Task: estimate the transition-state theory on optB88-vdW//r²SCAN+rVV10 (no better than guessing on published processes) result for the initial uptake of HfCl4 after the inhibitor acetylacetone (enol) (100 Pa; a layer with a one-molecule gap in each cell wherever it stays) on clean TiN(100) vs. a-SiO2 with 4.1 OH/nm² (precursor at 10 Pa) (remark: r2SCAN+rVV10 missed its lab check on sticking probabilities; first steps on ideal surfaces, not a film's selectivity; one patch of a glass that a learned potential made; the slab has a lower form; this approach missed its lab check on selectivity; uptake on TiN(100) is rough).
Answer: log₁₀ of the uptake-rate ratio of TiN(100) to SiO2 at 150 °C 0.0, log₁₀ of the uptake-rate ratio of TiN(100) to SiO2 at 250 °C 0.0 and log₁₀ of the uptake-rate ratio of TiN(100) to SiO2 at 350 °C 0.1

Task: estimate the r2SCAN result for the Σ13 (431)[-111] symmetric tilt grain boundary in fcc Rh.
Answer: closest Rh-Rh approach 2.48 angstrom

Q: What does PBE0-D3(BJ)//ωB97X-D3(BJ) give for the dissociative attachment of a free electron to RuCl2(CO)4 (gas phase, products RuCl(CO)4⁻ and Cl) (remark: not checked against measurements)?
A: The thermochemical threshold Eth(0 K) is 0.27 eV.

Q: What does ωB97M-V//ωB97X-D3(BJ) give for the gas-phase dissociative electron attachment e⁻ + ZrF4(PMe3) → ZrF4⁻ + PMe3 (remark: not checked against measurements)?
A: The thermochemical threshold Eth(0 K) is 0.28 eV.

Task: estimate the ωB97M-V//ωB97X-D3(BJ) result for gas-phase ligand exchange between Ni(CH2CHCH2)2 and SiH2Cl2 to form Ni(CH2CHCH2)Cl and SiH2ClCH2CHCH2.
Answer: κ_Eck at 100 °C for the highest-lying TS 1, κ_Eck at 200 °C for the highest-lying TS 1, κ_Eck at 300 °C for the highest-lying TS 1 and κ_Eck at 400 °C for the highest-lying TS 1

Task: estimate the r²SCAN+rVV10 result for a free-standing HfO2 slab (parent phase: tetragonal P42/nmc, orientation: (101), cation layers: 6) (indexed on a 3.6 × 3.6 × 5.2 Å cell, bare, doped with 2 Sm for Hf and 1 O vacancy per 45 Å² cell, dopants in the outermost cation layer) (remark: not checked against measurements; the doped film is only metastable).
Answer: solution energy (taking up bixbyite Sm2O3 and giving off monoclinic HfO2) -1.071 eV per Sm and change in vacuum-level discontinuity on dopant incorporation (surface near the dopants minus remote surface) -0.21 eV

Task: estimate the r2SCAN result for H interstitial in amorphous In-Ga-Zn-O (In:Ga:Zn = 5:1:3) (mean over O sites bonded to 2 In + 1 Zn) (remark: a learned potential made the glass; not checked against measurements).
Answer: E − ⟨E⟩ over O sites at q = +1 -0.38 eV

Q: What does optB88-vdW//rev-vdW-DF2 give for BHCl on the (110) surface of tungsten (remark: the same calculation in rev-vdW-DF2 missed its lab check)?
A: The ΔE_form with BH3, HCl and H2 gases as the energy reference is -2.99 eV.

Q: What does HSE06-D3(BJ)//r²SCAN+rVV10 with a ωB97M-V cluster correction give for the reaction Si-H* + Sn(NMe2)4 → Si-Sn(NMe2)3* + HNMe2 (ligand exchange on a hydrogen-ended surface) on Si(100) (2×1) surface with two H per dimer, one on each dimer atom (1.18 nm² cell) (remark: not checked against measurements)?
A: The adsorption energy of the reactant before it reacts (negative values mean binding) is -0.77 eV, the energy change on going from the separated reactants to the separated products is -0.97 eV, the reaction energy to the adsorbed product state, referenced to the separated reactants, before desorption is -1.37 eV and the energy of desorption of the gaseous product is 0.40 eV.

Task: estimate the r2SCAN result for a Ga atom (bonded to 5 O; 3.70 Å from the defect) at an O vacancy holding one H (charge +1; as H on metal; the missing O was bonded to 3 Ga; nearest metals Ga at 1.7 Å, Ga at 2.0 Å, Ga at 2.0 Å, Ga at 2.9 Å and Ga at 3.1 Å) in Ga2O3 in the amorphous state (remark: such values missed their lab check; a learned potential made the glass; the sign means little, as η is near 1).
Answer: quadrupole interaction constant C_Q of the ⁷¹Ga nucleus -16.5 MHz and quadrupole asymmetry parameter η 0.99

Task: estimate the r²SCAN+rVV10 result for the reaction Hf* + 4 F* + 3 H(Me2amd)(g) → Hf vacancy + HfF(Me2amd)3(g) + 3 HF(g) (Me2amd = N,N'-dimethylacetamidinate) at a top Hf atom (originally bonded to 6 F) on HfF4(100) (1.52 nm² cell) (remark: this method missed its lab check on which materials etch).
Answer: overall ΔE per removed atom 4.89 eV

Task: estimate the RPBE + defect scattering theory result for off-center F on Mo's site in MoSi2 (space group I4/mmm) (remark: not checked against measurements; only the initial slope, as a whole at.% may add far less).
Answer: orientationally averaged specific residual resistivity (dilute limit) 83.6 μΩ cm per at.%

Task: estimate the PBE0-D3(BJ)//ωB97X-D3(BJ) result for the gas-phase ion-pair formation e⁻ + CH2OMe → CH3OCH⁺ + H⁻ + e⁻ (parent molecule: methoxymethyl radical) (remark: not checked against measurements).
Answer: thermochemical threshold Eth(0 K) 11.09 eV

Task: estimate the harmonic transition-state theory on RPBE//rev-vdW-DF2 result for the reaction Al(C2H5)Cl* → AlCl* + C2H5* on Al/Ni-terminated NiAl(110).
Answer: log10(kf/s⁻¹) at 200 °C 3.2, log10(kf/s⁻¹) at 300 °C 4.8, log10(kf/s⁻¹) at 400 °C 5.9 and log10 of the backward rate constant in site⁻¹ s⁻¹ at 300 °C and unit coverages 9.2

Q: What does r²SCAN+rVV10 give for the reaction WCl5 → WCl4* + Cl* (dissociative adsorption) on bare Mo(110) (1.12 nm² cell) (remark: this method missed its lab check on barriers; no saddle was found)?
A: The barrier height with respect to the start of the path is 0.00 eV.

Q: What does RPBE//rev-vdW-DF2 give for the step in which adsorbed CH2CHCH2O and adsorbed O react to give adsorbed CH2CHCHO and adsorbed OH on Ru(0001) (remark: not checked against measurements)?
A: The energy change of the surface reaction, each species adsorbed on its own is 0.30 eV.

Task: estimate the r²SCAN ΔSCF result for a Ge_Al-H_i pair in corundum (Al2O3) (charge 0, atom: O with 3 Al at 1.83 to 1.95 Å and 1 Ge at 2.02 Å, 2.0 Å from the defect) (remark: such values missed their lab check).
Answer: ΔEB(O 1s) relative to the perfect crystal -0.55 eV, initial-state term of ΔEB(O 1s) (defective minus perfect crystal) -0.26 eV and screening contribution to the O 1s binding-energy shift with respect to the pristine crystal -0.29 eV

Task: estimate the r²SCAN+rVV10//rev-vdW-DF2 result for Al(EtCp)I adsorbed on Al/Co-terminated CoAl(110) (remark: the same calculation in rev-vdW-DF2 missed its lab check; the slab's lower magnetic state isn't used).
Answer: formation energy (reference phases: Al(s), CH4(g), HI(g), H2(g)) 3.35 eV

Q: What does a mean-field microkinetic model on optB88-vdW//rev-vdW-DF2 (worse than guessing on published processes) give for NiSi thermal ALD with alternating Ni(CH2CHCH2)2 and SiH3CH3 pulses, Ni(CH2CHCH2)2 first, on NiSi(111) with mixed Ni–Si termination (doses: 10 Pa for 2 s then 100 Pa for 10 s, with 5 s purges) (remark: this model missed its lab check; growth from the precursor alone may be false; the model has no sink for the precursor's carbon, so any that stays limits growth; unlimited, CVD-like growth from an endless supply of gas, with solid C favoured; the amount may depend on the film's assumed reach; the precursor alone deposits more if its residues can form a compound)?
A: The net Ni growth per cycle at 400 °C is 31 atoms/nm² and the net Si growth per cycle at 400 °C is 42 atoms/nm².

Q: What does HSE06 give for interstitial H in amorphous InGaZnO4 (cooled at 3 K/ps) (Fermi level at the conduction band minimum, against ½H2) (remark: a learned potential made the glass; not checked against measurements)?
A: The SD of E_form over sites (charge state +1) is 0.18 eV and the std. dev. of ΔEf among defect sites (charge state -1, only hydride sites kept at -1) is 0.27 eV.

Q: What does ωB97M-V/SMD//B3LYP-D4 give for the intermediate in the aqueous cleavage of the Si-O bond of Si(CH3)(OCH3)(CH2OC(O)(C(CH3)(=CH2)))-OCH3 by acid hydrolysis with H3O⁺ (3 further explicit waters, etchant at 1 mol/L, associative path; at this point: adduct)?
A: The Si-O WBO (bond to leaving group) is 0.41, the q_IAO(central Si) is 1.62 e and the IAO partial charge of the leaving oxygen atom is -0.57 e.

Q: What does CCSD(T)//ωB97X-D3(BJ) give for the WI + I⁻ channel of DEA to gaseous WI2 (remark: not checked against measurements)?
A: The thermochemical threshold Eth(0 K) is 0.20 eV.

Task: estimate the transition-state theory with Eckart tunneling on ωB97M-V//ωB97X-D3(BJ) result for gas-phase ligand exchange between SiHCl3 and BCl3 to form SiCl4 and BHCl2 (remark: not checked against measurements).
Answer: log₁₀ of the rate coefficient in cm³ molecule⁻¹ s⁻¹ at 100 °C in the high-pressure limit -31.3, log₁₀ of the rate coefficient in cm³ molecule⁻¹ s⁻¹ at 200 °C in the high-pressure limit -27.8, log₁₀ of the rate coefficient in cm³ molecule⁻¹ s⁻¹ at 300 °C in the high-pressure limit -25.5 and log₁₀ of the rate coefficient in cm³ molecule⁻¹ s⁻¹ at 400 °C in the high-pressure limit -23.8

Q: What does HSE06 give for Co on In's site in bixbyite In2O3 (space group Ia-3) (charge 0, spin 2, on the In site with 6 O at a mean 2.18 Å, about S6 symmetry, nucleus: O with 4 In at 2.14 to 2.21 Å, 4.52 Å from the atom with the most spin, mean of 6 alike)?
A: The ¹⁷O isotropic hyperfine coupling constant is -0.35 MHz, the anisotropic part b of the ¹⁷O hyperfine interaction (A∥ = a_iso + 2b) is -0.28 MHz, the ¹⁷O quadrupole coupling constant is 1.32 MHz, the η is 0.43, the Voronoi atomic spin population ρ is 0.005 electrons and the p-orbital spin population in the atom's PAW sphere is 0.004 electrons.

Q: What does rev-vdW-DF2 give for the sublimation 1/2 Ti2(C6H18N4Si)2(NMe2)4(s) → TiC10H30N6Si(g) (C6H18N4Si has SMILES CN(C)[Si]([N-2])(N(C)C)N(C)C) (molecular crystal, space group P-1, 1 formula unit per primitive cell) (remark: this method missed its lab check on differences between like compounds)?
A: The ZPE correction to the sublimation energy is -5.7 kJ/mol.

Task: estimate the HSE06 ΔSCF on HSE06+D3(BJ) geometries result for an O atom (bonded to 2 Hf at 1.94 to 1.99 Å with an angle of 110°; 0.0 Å from the defect's centre; 1.2 Å into the amorphous HfO2 from the interface) at an O dangling bond (backed by two Hf) (charge -1; 1.2 Å into the amorphous HfO2 from the interface) in a stack of amorphous HfO2 on monolayer WS2 (remark: atoms' shifts narrowly missed their lab check; one small model of the interface).
Answer: change in the same atom's O 1s binding energy on introducing the defect -2.56 eV

Q: What does r²SCAN+rVV10 give for a 4-atom Ag cluster on bare WC(0001), ending in W (unreacted with the surface) (remark: this method missed its lab check; a larger cell may hold a lower, longer shape)?
A: The energy of the heaped or upright form less the flat-lying form is 0.62 eV.

Q: What does LDA give for wurtzite AlN with Sc on 8.33% of the cation sites ((0001) film at -1% biaxial strain, one quasi-random Al44Sc4N48 cell, single domain) (remark: not checked against measurements)?
A: The second-order elastic constant C11 is 383 GPa, the second-order elastic constant C12 is 161 GPa, the second-order elastic constant C13 is 126 GPa, the second-order elastic constant C33 is 345 GPa and the second-order elastic constant C44 is 105 GPa.

Q: What does HISS + transition-state theory with a kT/h prefactor give for a Si dangling bond (backed by three O) near the interface of SiO2 on Si(001) (model 2) (2.6 Å into the amorphous SiO2 from interface 1, total charge 0, reaction: Si• + NH3 → Si-NH2 + H) (remark: one path at one site in one model; the released atom ends up bonded, not free; an end point may not be fully relaxed; a higher saddle may be missing; more than one step, with one saddle converged; not checked against measurements)?
A: The log10(k_forward [s⁻¹]), ZPE included, at 125 °C is 6.9 and the log10(k_forward [s⁻¹]), ZPE included, at 400 °C is 9.6.

Task: estimate the B2GP-PLYP-D3(BJ)//ωB97X-D3(BJ) result for the gas-phase dissociative electron attachment e⁻ + cyclohexene → C6H9 (SMILES [CH]1C=CCCC1) + H⁻ (remark: not checked against measurements).
Answer: thermochemical threshold Eth(0 K) 2.98 eV

Q: What does scalar-relativistic r²SCAN give for an isolated N⁰–Ge⁰ atom pair (lowest electronic state found, relative to the separate atoms) (remark: not checked against measurements)?
A: The interaction energy at a separation of 0.4 Å is 888.1 eV, the interaction energy at a separation of 0.45 Å is 626.4 eV, the interaction energy at a separation of 0.5 Å is 451.8 eV, the interaction energy at a separation of 0.6 Å is 250.5 eV, the interaction energy at a separation of 0.7 Å is 148.1 eV and the interaction energy at a separation of 0.8 Å is 90.16 eV.

Q: What does r2SCAN give for a near-interface Si dangling bond with two Si neighbours and one O neighbour in La:HfO2/SiO2/Si(001) (0.4 Å into the Si from interface 4, the lower (001) face of Si against SiO2) (remark: one site in one model; the same calculation in HSE06 failed its lab check)?
A: The spacing of the (q/q−1) and (q+1/q) charge transition levels, U_eff = ε(q/q−1) − ε(q+1/q), at q = 0 is 0.90 eV.